r2SCAN+rVV10 predicts that tetragonal PdCuH in P4/mmm, No. 123 has a magnetization M of 0.00 Bohr magnetons per atom. DFT-r2SCAN gives rhombohedral Ra₃ClF₅ in R3m, No. 160 a magnetization M of 0.00 Bohr magnetons per atom. DFT-r2SCAN gives tetragonal Pd₄Sb in I4/m, No. 87 a magnetization M of 0.00 Bohr magnetons per atom. DFT-r2SCAN gives tetragonal K₃VO₄·2H₂O in I4̄2d, No. 122 a magnetization M of 0.00 Bohr magnetons per atom.